Simulation summary

According to r²SCAN, orthorhombic Na₂AuBi (Cmcm, no. 63) has a bulk modulus B of 26 GPa. According to r²SCAN+U, cubic Ba₂CoNbO₆ (Fm3̄m, no. 225) (spin polarization neglected) has a bulk modulus B of 175 GPa. According to r²SCAN, hexagonal CaOsB (P6₃/mmc, no. 194) has a bulk modulus B of 124 GPa. According to r²SCAN, cubic Fe₃Ge (Pm3̄m, no. 221) has a bulk modulus B of 170 GPa. At the r²SCAN level, CaGdMg2Au4 (P4/mmm) shows a bulk modulus B of 75 GPa. At the r²SCAN level, monoclinic WReNi₂Ir₂ (P2₁/m, no. 11) shows a bulk modulus B of 328 GPa. At the PBE level, Dy2NiB6 (P4/mbm) shows a bulk modulus B of 183 GPa. At the r²SCAN level, hexagonal TiCu₄Be (P6₃mc, no. 186) shows a bulk modulus B of 158 GPa. At the r²SCAN level, tetragonal MnCoB (P4/mbm, no. 127) (spin polarization neglected) shows a bulk modulus B of 330 GPa. At the r²SCAN+rVV10 level, monoclinic TlAl₂AsO₆ (C2/m, no. 12) shows a bulk modulus B of 84 GPa. At the r²SCAN level, Hf3Ta3NiGa2 (P-62m) shows a bulk modulus B of 160 GPa. At the r²SCAN level, GdAu (Pnma) shows a bulk modulus B of 86 GPa. At the PBE level, Ti2ZnO (P63/mmc) shows a bulk modulus B of 140 GPa. At the r²SCAN level, orthorhombic Sc₂MgAlC₄ (Immm, no. 71) shows a bulk modulus B of 155 GPa. According to r²SCAN, tetragonal YNpCN (P4/nmm, no. 129) has a bulk modulus B of 148 GPa. At the PBE level, hexagonal GdMgAu (P6̄2m, no. 189) shows a bulk modulus B of 65 GPa. At the r²SCAN level, K2Au2SnS4 (Fddd) shows a bulk modulus B of 18 GPa. According to r²SCAN+rVV10, tetragonal CaPb₆Ti₇O₂₁ (P4mm, no. 99) has a bulk modulus B of 98 GPa. According to r²SCAN, orthorhombic GdCo₂IrB₂ (Cmmm, no. 65) has a bulk modulus B of 220 GPa. According to PBE, rhombohedral AlTiO₃ (R32, no. 155) has a bulk modulus B of 217 GPa. According to PBE, orthorhombic Tb₂PtAuZn₂ (Pmc2₁, no. 26) has a bulk modulus B of 93 GPa. At the r²SCAN level, Zr2InH (I4/mcm) shows a bulk modulus B of 114 GPa. At the r²SCAN level, tetragonal NaNi₄P₃ (P4/mmm, no. 123) shows a bulk modulus B of 144 GPa. At the r²SCAN level, tetragonal Na₂PtPb₄ (P4/mmm, no. 123) shows a bulk modulus B of 37 GPa.